Computed values

With HSE06 on r2SCAN geometries, we obtain for an O atom (bonded to 4 In at 2.10 to 2.31 Å) in am-In2O3 (undefected host, quenched structure no. 6) (remark: such values missed their lab check; a learned potential made the glass) a quadrupole coupling C_Q of ¹⁷O of 2.18 MHz.
Calculations on the encounter complex for gas-phase formation of Ru(N(CH3)2)Cl(CO)3 and SiH3Cl from RuCl2(CO)3 and SiH3N(CH3)2 by ligand exchange (singlet state) with r2SCAN-D4//ωB97X-D3(BJ) (remark: not checked against measurements) yield an enthalpy at 298 K relative to the separated reactants of -125.2 kJ/mol.
With rev-vdW-DF2, we obtain for the band of the symmetric C-H stretch of CH3 bonded to In (2 modes per cell) at the reacting site after the step O-SiMe3* + InMe3 → O-InMe2* + SiMe4 (earlier: SiMe3(NMe2) binds at O-H and loses NMe2 as HNMe2) on α-cristobalite SiO2(101) slab bearing 4.9 single silanols (≡Si-OH) per square nanometer of surface (simulation cell of 1.6 nm²) (remark: the product may have lower forms) a mean length of the stretching bonds of 1.099 Å.
With LDA, we obtain for a parallel MoSi2N4 bilayer sliding from AbBcBbA BcCaCcB to AbBcBbA CaAbAaC stacking (anion sites in capitals, lowest plane first, at a biaxial strain of +2%) (remark: not checked against measurements) a 2D elastic constant C11 of one layer of 496.3 N/m and a 2D elastic constant C12 of one layer of 132.5 N/m.
Calculations on Rh on Al's site in α-AlF3 (R-3c) with DD-RSH-CAM (remark: this charge state isn't settled) yield a distance from the Rh atom to its nearest neighbour, F (charge -4) of 2.01 Å and a displacement of the Rh atom from the lattice site (charge -4) of 0.37 Å.
Calculations on one Zr atom on free-standing monolayer 1H-MoS2 with a 21.8° tilt boundary of pentagons and heptagons, with Mo-Mo bonds (at the transition state for passing through) with r2SCAN+rVV10 yield a distance from the sheet's mid-plane of 0.47 Å, a Bader charge of Zr of 1.65 e, a Hirshfeld moment of Zr of 0.13 μB, a net spin moment of 0.0 μB, a shortest Zr-S distance of 2.48 Å and a shortest Zr-Mo distance of 2.63 Å.
Calculations on Al on Zr's site next to Sc on Hf's site in HfZrO4 (Pc) (polar orthorhombic phase, Hf and Zr in alternate (001) planes, charge -1, spin 1/2, about C1 symmetry, nucleus: Zr with 7 O at 2.03 to 2.31 Å, 4.72 Å from the atom with the most spin) with HSE06 (remark: this charge is never the stable one; the isotropic part lacks core polarization) yield an axial ⁹¹Zr hyperfine coupling b (A∥ = a + 2b) of -0.69 MHz.
With r2SCAN-D4/SMD//B3LYP-D4, we obtain for the aqueous oxidation of the Si-H bond of SiH(CH3)2-H (a cluster model of hydrogen-rich SiC or SiCO) by peracetic acid (concerted oxidation with 3 additional explicit waters, etchant concentration 1 mol L⁻¹) (remark: this method missed its lab check; the change with temperature is unreliable; B3LYP-D4 and ωB97M-V disagree, so the saddle may be misplaced) a log10 of the Eyring rate per bond in s⁻¹ (80 °C, 1 mol/L of etchant) of 0.8.
Calculations on the band of the N-H stretch of hydrogen-bonded NH2 bonded to Hf and Si (the higher in wavenumber of 2 such; one mode per cell) at the reacting site before the step N-H* + N-Hf(NH2)3* → (N)2Hf(NH2)2* + NH3 (earlier: HfCl4 binds at N-H and loses Cl as HCl, then NH3 replaces the grafted group's Cl with NH2, releasing HCl (three times)) on (0001) surface of β-Si3N4 bearing 6.0 NH2 and 6.0 NH per square nanometer (simulation cell of 1.5 nm²) with r2SCAN+rVV10 yield a mean length of the stretching bonds of 1.021 Å, a Cartesian force constant between the bond's two atoms (along the bond) of 37.7 eV/Å² and a hydrogen-bond length from H to N of 2.06 Å.
Calculations on one Br atom captured by the Ta monovacancy in TaN (No. 187) (Br with 6 N and 7 Ta neighbors) with RPBE on rescaled r2SCAN geometries (remark: not checked against measurements; the small cell strains the interstitial, raising its energy) yield a binding energy of interstitial Br to the vacancy (positive if they attract, without zero-point energy) of 6.92 eV and a binding energy of interstitial Br to the vacancy (positive if they attract, with zero-point energy from r2SCAN) of 6.95 eV.
With r2SCAN+rVV10, we obtain for polar orthorhombic (Pca21) ZrO2 with Ga on 12.5% of the cation sites and compensating vacancies on 3.12% of the O sites ((111) film at 0% biaxial strain, one quasi-random Zr28Ga4O62 cell) (remark: the polar phase is strongly distorted) a mean Bader charge of Ga of 2.00 e, a mean Bader charge of Zr of 2.68 e and a mean Bader charge of O of -1.34 e.
Calculations on Ba/Ta-codoped HfO2 in the antipolar Pbca phase, 3.12 cation% Ba and 6.25 cation% Ta (cell and ions relaxed to zero stress, single Hf29Ta2BaO64 SQS cell) with HSE06 on r2SCAN+rVV10 geometries (remark: not checked against measurements) yield a highest filled level relative to the polar Pca21 phase's (aligned at the anions) of 0.08 eV and a lowest empty level relative to the polar Pca21 phase's (aligned at the anions) of 0.00 eV.
Calculations on molecular N2 at an interstitial site in a-Ga-Zn-O (Ga:Zn atomic ratio 1:1) (averaged over void-adjacent sites) with HSE06 (relaxed in HSE06) (remark: a learned potential made the glass; not checked against measurements; a lower hop is often missed; one hop doesn't show how mobile it is) yield a lowest single-hop barrier (charge 0, N2 moves to another place) of 1.54 eV.
Calculations on the band of the bend of CH bonded to two C and Mo (mixed with the C-C stretch of CH bonded to two C and Mo; the higher in wavenumber of 2 such; one mode per cell) at the reacting site after the step RuCp2 → Ru(C5H5)* + C5H5* on bare Mo(110) (1.1 nm² cell) with r2SCAN+rVV10 (remark: such values missed their lab check in r2SCAN+rVV10; the product may have lower forms) yield a harmonic wavenumber of 1352 cm-1.
Calculations on the selenium-platinum pair (Se_Si–Pt_Si) in c-Si (charge 0, spin 1, about C3v symmetry, nucleus: Si with 4 Si at 2.35 to 2.36 Å, 6.0 Å from the atom with the most spin, mean of 3 alike) with DD-PBE0 on HSE06 geometries (remark: the ground state is unsure; sensitive to the k-mesh) yield a net spin on the atom (in its Voronoi cell) of 0.013 electrons.
With HSE06, we obtain for Rh on In's site in zinc-blende InP (F-43m) (net spin 0 μB at charge +2 and 1 μB at charge +1) a transition level above valence band (+2/+1) of 0.14 eV and a transition level below conduction band (+2/+1) of 1.21 eV.
Calculations on Li on Ga's site next to Si on Ga's site in wurtzite GaN (P63mc) (charge +1, spin 1, about C1 symmetry, nucleus: Li with 4 N at 1.93 to 2.31 Å, part of the defect, 2.23 Å from the atom with the most spin) with DD-PBE0 on HSE06 geometries yield an isotropic ⁷Li hyperfine coupling a of -6.06 MHz, an axial ⁷Li hyperfine coupling b (A∥ = a + 2b) of -1.39 MHz, a quadrupole coupling eQVzz/h of ⁷Li of 0.39 MHz and a net spin on the atom (in its Voronoi cell) of 0.057 electrons.
Calculations on a perovskite cell of 8 SrTiO3 units with 4 of its strontium atoms replaced by barium (one quasi-random cell, (111) film at -2% biaxial strain, space group Cc, pseudocubic axes a ≤ b ≤ c) with PBEsol (remark: not checked against measurements; functionals disagree on whether it's polar; for one orientation of the dopants; omits the quantum motion that keeps real SrTiO3 non-polar; includes local shifts around the defects) yield a mean polar displacement of Ti along a of 0.055 Å, a mean polar displacement of Ti along b of 0.055 Å and a mean polar displacement of Ti along c of 0.057 Å.
With r2SCAN+rVV10, we obtain for the reaction AsH2C(CH3)3(g) → AsHC(CH3)3* + H* (dissociative adsorption) at the two atoms of one dimer (bare As and bare As) on pristine AlAs(001) c(4×4)β (dimer at the centre of its block, simulation cell of 1.28 nm²) (remark: not checked against measurements; other bonds change too) a reaction energy (from the separated reactants to the product) of 0.77 eV.
Calculations on an O atom (bonded to 1 In and 2 Ga; 2.72 Å from the defect) at an O vacancy with one H 2.5 Å away (charge -1; as H on metal; the missing O was bonded to 3 In; the metals nearest to the vacant site are In at 1.6 Å, In at 1.9 Å, In at 2.2 Å, Ga at 3.2 Å and In at 3.5 Å) in amorphous In-Ga oxide (In:Ga = 1:1) with LAK on r2SCAN geometries (remark: such values missed their lab check; a learned potential made the glass; metals trap two of the electrons, and in HSE06 such forms are almost never as stable as charge +1) yield a quadrupole coupling C_Q of ¹⁷O of 6.11 MHz.
With ωB97M-V//r2SCAN+rVV10, we obtain for the reaction Pb* + 2 F* + 2 Zn(C2H5)2(g) → Pb vacancy + Pb(C2H5)2(g) + 2 ZnF(C2H5)(g) at a top Pb atom (originally bonded to 7 F) on β-PbF2(111) slab (cell area 1.35 nm²) (remark: r2SCAN+rVV10 missed its lab check on which materials etch; may include a rearrangement of the surface; the vacancy's form may be peculiar to r2SCAN+rVV10) an overall reaction energy per atom removed of 3.40 eV.
With HSE06, we obtain for silicon in an interstitial position (Si_i) in rhombohedral BaTiO3 (Δμ_i = 0 for all elements, relative to the elemental phases) (remark: a lower state may be missing; not checked against measurements) a formation energy with Fermi level in mid gap of -0.35 eV, a most stable charge with Fermi level in mid gap of 4 e, a formation energy with Fermi level at valence band top (charge +4) of -8.67 eV and a formation energy with Fermi level at valence band top (charge +2) of -2.64 eV.
Calculations on CHC(O)CCHC adsorbed on Ir(100) with rev-vdW-DF2 yield a net Bader charge on the adsorbate of -0.74 e, a work function change on adsorption (one adsorbate per 1.19 nm²) of 0.13 eV and a highest harmonic wavenumber of the adsorbate of 3052 cm-1.
Calculations on the silicon-aluminum pair (Si_C–Al_Si) in 4H-SiC (4H polytype, charge 0, spin 1/2, on the quasi-cubic site of C and the quasi-cubic site of Si, about C3v symmetry, nucleus: Si with 3 Si at 2.16 to 2.17 Å and 1 Al at 2.36 Å, part of the defect and with the most spin) with HSE06 yield a net spin on the atom (in its Voronoi cell) of 0.411 electrons, a net s spin on the atom (in its PAW sphere) of 0.019 electrons, a net p spin on the atom (in its PAW sphere) of 0.193 electrons and a net d spin on the atom (in its PAW sphere) of 0.002 electrons.
Calculations on the nitrogen-carbon pair (N_O–C_N) in sinoite (Si2N2O) (charge -1, spin 1/2, about C1 symmetry, nucleus: O with 2 Si at 1.62 to 1.63 Å, 2.81 Å from the atom with the most spin) with r2SCAN on HSE06 geometries (remark: in a test radical the isotropic part was over 25% off the all-electron value) yield an isotropic ¹⁷O hyperfine coupling a of -7.68 MHz and an axial ¹⁷O hyperfine coupling b (A∥ = a + 2b) of -3.67 MHz.
With HSE06 on r2SCAN+rVV10 geometries, we obtain for the polar Pca2₁ phase of Hf0.25Zr0.75O2 with 6.25 cat.% Sc and compensating vacancies on 1.56% of O sites (zero external stress, single Zr23Hf7Sc2O63 SQS cell, lowest-lying free (unconstrained) switching path found, 32-f.u. cell) a calculated band gap (at the transition state) of 5.43 eV.
With RPBE//rev-vdW-DF2, we obtain for Si2Cl6* on Co/Si-terminated CoSi(100) precovered with 3.4 CO/nm² (A = 1.17 nm²) (remark: the same calculation in rev-vdW-DF2 missed its lab check on clean surfaces) an adsorption energy (negative if bound) of 1.12 eV.
With r2SCAN+rVV10, we obtain for DMATMS adsorbed on the bare Au(111) surface (adsorbed as the whole molecule, 0.86 per square nanometre) (remark: the real surface's reconstruction is left out) a net Bader charge on the adsorbate of 0.12 e and a work function change on adsorption of -0.98 eV.
Calculations on the reaction H(g) + SiH3* → SiH2* + H2(g) (abstraction by a radical) at a surface C atom on otherwise hydrogen-terminated diamond(111) (H adsorbed on a neighbouring C atom, 0.88 nm² slab cell) with r2SCAN+rVV10 (remark: this method missed its lab check on barriers) yield an activation barrier (from the adsorbed state) of 0.02 eV, a transition-state energy (relative to the separated reactants) of -0.10 eV, a reverse barrier (from the adsorbed products) of 0.76 eV and an overall barrier (largest rise from any state to a later one, desorption included) of 0.04 eV.
With LAK on r2SCAN geometries, we obtain for a Ga atom (neighbours O at 1.83, 1.85 and 1.87 Å; H at 1.61 Å; nearest metal Ga at 3.09 Å; 1.61 Å from the defect) at an O vacancy holding one H (charge 0; as H on metal; the missing O was bonded to 3 Ga; nearest metals Ga at 2.0 Å, Ga at 2.0 Å, Ga at 2.1 Å, Ga at 3.2 Å and Ga at 3.4 Å) in amorphous Ga-Zn oxide (Ga:Zn = 5:1) (remark: a learned potential made the glass; it may ionize in a larger cell; this form is never the stable one in HSE06) a net s spin on the atom (in its PAW sphere) of 0.013 electrons, a net p spin on the atom (in its PAW sphere) of 0.013 electrons and a net d spin on the atom (in its PAW sphere) of 0.002 electrons.
With PBEsol ΔSCF on HSE06 geometries, we obtain for an O atom (bonded to 3 Zr at 2.08 to 2.18 Å; 2.6 Å from the defect's centre; 4.5 Å into the amorphous ZrO2 from the other interface) at an O vacancy (charge 0; 5.5 Å into the amorphous ZrO2 from the interface) in a stack of amorphous ZrO2 on an amorphous Al2O3 substrate (remark: atoms' shifts narrowly missed their lab check; one small model of the interface) a core-level O 1s binding-energy shift (relative to the same atom without the defect) of 0.04 eV, an initial-state part of the O 1s shift (relative to the same atom without the defect) of 0.14 eV and a final-state (screening) part of the O 1s shift (relative to the same atom without the defect) of -0.10 eV.
With transition-state theory on ωB97M-V//r2SCAN+rVV10, we obtain for the reaction AsH2C(CH3)3(g) → AsHC(CH3)3* + H* (dissociative adsorption; AsHC(CH3)3 goes to the In atom and H to the Sb atom) at two bonded surface atoms (bare In and bare Sb) on clean InSb(110) surface (surface supercell of 1.80 nm²) (remark: r2SCAN+rVV10 missed its lab check on barriers) a log10 of the rate constant of crossing the barrier in s⁻¹ (from the adsorbed state, 300 °C) of -1.2, a log10 of the rate constant of crossing the barrier in s⁻¹ (from the adsorbed state, 400 °C) of 0.9 and a log10 of the rate constant of crossing the barrier in s⁻¹ (from the adsorbed state, 500 °C) of 2.5.